Calculated properties

r²SCAN predicts that neutral interstitial Ar (Ar<sub>i</sub>) in Sr<sub>4</sub>Pd<sub>5</sub>Zn<sub>3</sub> (P-6m2, hexagonal) (36 atoms/cell) has a DOS near E<sub>F</sub> (about ±0.4 eV) of 0.364 states/eV per atom. BEEF-vdW predicts that the Pt<sub>3</sub>Cu<sub>2</sub>In(010) surface (Cmmm, orthorhombic) (18.1 Å thin film) has a vacuum work function of 4.93 eV.